Simulation summary

[HSE06 hybrid DFT] AsSO3F [P21/m]: computed band gap Eg = 5.5 eV
[DFT (PBEsol)] ordered Cs0.5Rb0.5AuO2 [Amm2]: Voigt–Reuss–Hill shear modulus = 11.56 GPa, E_Hill = 30.71 GPa, highest Γ-point phonon frequency of the simulation cell = 599.1 cm-1, RbAuO2–CsAuO2 mixing energy (Cmcm endmembers as reference) = 4.992 meV atom⁻¹, Poisson's ratio (Voigt–Reuss–Hill average) = 0.328, polycrystalline longitudinal sound velocity = 2.723 km s⁻¹
[DFT-LDA] intermetallic YTi2Rh3 [P4/mmm], lattice parameters set to YHf2Rh3 values (remark: doubtful): DOS near EF (about ±0.2 eV) = 0.861 states/eV per atom
[AM05] TlAgGeCl6 [P312]: formation energy = -0.7 eV per atom
[SevenNet-l3i5 (machine-learned potential)] intermetallic CaLiYIn [F-43m], lattice parameters set to CaLiScIn values: lowest optical phonon frequency at Γ (imaginary shown as negative) = 106.5 cm-1
[DFT (PBEsol)] calcium aluminum silicide (CaAlSi) [I4_1md]: formation energy = -0.4 eV per atom
[HSE06 hybrid DFT] AlGaZnS2O2 [C2], (001) plane strained biaxially by +2%, remaining dimensions unchanged (remark: without LO-TO splitting): highest-frequency Γ mode without LO–TO splitting = 688 cm-1
[DFT (PBEsol)] potassium silver bismuth chloride (KAgBiCl6) [C2]: Voigt–Reuss–Hill shear modulus = 3.74 GPa, E_Hill = 10.15 GPa, Poisson's ratio (Voigt–Reuss–Hill average) = 0.358, polycrystalline longitudinal sound velocity = 2.228 km s⁻¹, polycrystalline shear wave velocity = 1.049 km s⁻¹, ΘD (elastic) = 112.0 K
[HSE06 hybrid DFT] CsBiO2 [C2/c]: computed band gap Eg = 3.4 eV
[r2SCAN meta-GGA] barium strontium ruthenium oxide (Ba2SrRuO6) [I4/m], biaxial ε∥ = -1.5%, (001) plane (remark: not the ground state): lowest optical phonon frequency at Γ (imaginary shown as negative) = 75.20 cm-1
[HISS] Al4AsBi3 [Pmm2]: computed band gap Eg = 0.8 eV
[DFT (PBEsol)] rubidium palladium oxide (Rb2PdO2) [Immm]: bulk elastic modulus = 59 GPa
[HISS] Li2AuIn [F-43m]: computed band gap Eg = 0.0 eV
[DFT (PBEsol)] Ca2MgNBi [P4/mmm]: formation energy = -0.9 eV per atom
[AM05] ZrNH [F-43m]: computed band gap Eg = 1.6 eV
[DD-r2SCANH] scandium lutetium oxide (ScLuO3) [P-6m2]: computed minimum vertical band gap = 4.960 eV